Na2Li2PdH4 (space group I4/mmm)
functional: r²SCAN
crystal density: 2.72 g/cm³
formation energy ΔE<sub>cp</sub> relative to the most competing phases: 19 meV per atom
E<sub>coh</sub>: 2.45 eV per atom
DOS at the Fermi level: 0.04 per eV per atom

osmium aluminum silicide Os<sub>2</sub>AlSi (space group Pmma)
functional: r²SCAN
crystal density: 13.90 g/cm³
E<sub>coh</sub>: 6.58 eV per atom
DOS at the Fermi level: 0.45 per eV per atom

niobium sulfide Nb<sub>5</sub>S (space group Amm2)
functional: GGA-PBE
crystal density: 7.88 g/cm³
formation energy ΔE<sub>cp</sub> relative to the most competing phases: 46 meV per atom
E<sub>coh</sub>: 6.64 eV per atom
DOS at the Fermi level: 1.04 per eV per atom

Ca<sub>4</sub>Bi<sub>2</sub>Te<sub>3</sub>Cl<sub>2</sub> (space group P-3m1)
functional: optB86b-vdW
crystal density: 4.81 g/cm³
formation energy ΔE<sub>cp</sub> relative to the most competing phases: 56 meV per atom

Sc2Tc3Ru (space group P63/mmc)
functional: r²SCAN
crystal density: 8.09 g/cm³
formation energy ΔE<sub>cp</sub> relative to the most competing phases: -6 meV per atom
E<sub>coh</sub>: 5.89 eV per atom
DOS at the Fermi level: 1.02 per eV per atom

ruthenium copper aluminum silicide RuCu<sub>2</sub>AlSi (space group P4/mmm)
functional: r²SCAN
crystal density: 7.61 g/cm³
E<sub>coh</sub>: 4.82 eV per atom
DOS at the Fermi level: 0.309 per eV per atom

MgZn2-type ZrRe<sub>2</sub>
functional: r²SCAN
crystal density: 14.78 g/cm³
E<sub>coh</sub>: 7.34 eV per atom
DOS at the Fermi level: 0.76 per eV per atom

NaBaBO3 (space group C2/m)
functional: r2SCAN+rVV10
crystal density: 4.57 g/cm³
E<sub>coh</sub>: 5.82 eV per atom

lutetium osmium boride LuOsB<sub>2</sub> (space group Pnma)
functional: r²SCAN
crystal density: 13.50 g/cm³
formation energy ΔE<sub>cp</sub> relative to the most competing phases: -4 meV per atom
E<sub>coh</sub>: 6.89 eV per atom
DOS at the Fermi level: 0.34 per eV per atom

W<sub>2</sub>O<sub>3</sub>(BO<sub>3</sub>)<sub>2</sub> (space group Pc)
functional: r²SCAN
crystal density: 4.60 g/cm³
formation energy ΔE<sub>cp</sub> relative to the most competing phases: 47 meV per atom
E<sub>coh</sub>: 6.50 eV per atom

lutetium indium sulfide LuInS<sub>2</sub> (space group R-3m)
functional: optB86b-vdW
crystal density: 6.07 g/cm³
formation energy ΔE<sub>cp</sub> relative to the most competing phases: 4 meV per atom

LiGeClF<sub>2</sub> (space group P2<sub>1</sub>/m)
functional: r2SCAN+rVV10
crystal density: 3.07 g/cm³
formation energy ΔE<sub>cp</sub> relative to the most competing phases: 73 meV per atom
E<sub>coh</sub>: 3.96 eV per atom

Tl2Hg(SeO3)2 (space group R-3m)
functional: r²SCAN
crystal density: 7.48 g/cm³
formation energy ΔE<sub>cp</sub> relative to the most competing phases: 3 meV per atom
E<sub>coh</sub>: 3.24 eV per atom

Ti2AuIn (space group I4/mmm), no spin
functional: r²SCAN
crystal density: 9.56 g/cm³
E<sub>coh</sub>: 4.13 eV per atom
DOS at the Fermi level: 1.151 per eV per atom

Li<sub>2</sub>ReRu<sub>2</sub>Rh<sub>3</sub> intermetallic (space group P3m1)
functional: r²SCAN
crystal density: 10.79 g/cm³
E<sub>coh</sub>: 5.03 eV per atom
DOS at the Fermi level: 0.868 per eV per atom

thallium(I) orthovanadate (space group Imm2)
functional: r2SCAN+rVV10
crystal density: 8.01 g/cm³
formation energy ΔE<sub>cp</sub> relative to the most competing phases: -32 meV per atom
E<sub>coh</sub>: 4.61 eV per atom